DFT results

We ran r2SCAN on monoclinic Ba₆CoNi₂Ge₃ (Cm) and found that its density of states within about 0.4 eV of the Fermi level is 0.652 states/eV per atom and its spin polarisation near the Fermi level is -3.45 %. When rhombohedral K₂BaSnI₆ (R3) (-1.6% uniaxial strain along [11-20]) is calculated with PBEsol, the energy relative to the unstrained cell is 0.318 meV/atom and the uniaxial stress, positive in tension is -0.133 GPa. We ran HSE06 on tetragonal SrPb₂SnO (P4/mmm) and found that its volume is 25.6 Å³ per atom. We ran PET-OMat-S (machine-learned potential) on CuAgB2S2Se2 (C2) (-0.8% biaxial strain in the (010) plane) and found that its volume is 16.7 Å³ per atom. We ran PBEsol on orthorhombic Mg₃Hf₂TiIr₃Al₃ (Imm2) and found that its volume is 15.7 Å³ per atom. We ran HSE06+D3 on rhombohedral LaHBrI (R3m) and found that its calculated band gap is 4.41 eV. When trigonal yttrium orthoaluminate (P3m1) (-1% biaxial strain in the (0001) plane) is calculated with DD-r2SCANH, the calculated band gap is 5.76 eV. We ran HISS on monoclinic Al₆TeSe₅ (C2/m) and found that its density of states within about 0.4 eV of the Fermi level is 0.304 states/eV per atom and its energy of mixing from AlTe and AlSe in the Fm-3m structure is 4.759 meV/atom. We ran PBEsol on rhombohedral TiZrC (R3̄m) and found that its density of states within about 0.2 eV of the Fermi level is 0.543 states/eV per atom, its Drude plasma energy (mean over directions) is 3.520 eV, its Drude plasma energy (in the basal plane) is 3.893 eV, its Drude plasma energy (along c) is 2.619 eV, its resistivity times mean free path, ρλ (mean over directions) is 15.66 10⁻¹⁶ Ω m² and its resistivity times mean free path, ρλ (in the basal plane) is 13.00 10⁻¹⁶ Ω m². We ran HSEsol on orthorhombic In₂Ga₃Sb₂As₃ (Imm2) and found that its calculated band gap is 0.35 eV. We ran HISS on monoclinic Ag₆Zn (C2/m) and found that its density of states within about 0.2 eV of the Fermi level is 0.238 states/eV per atom. When rhombohedral ZrTaFeAl₃ (R3m) is calculated with LDA, the energy of formation is -0.40 eV per atom.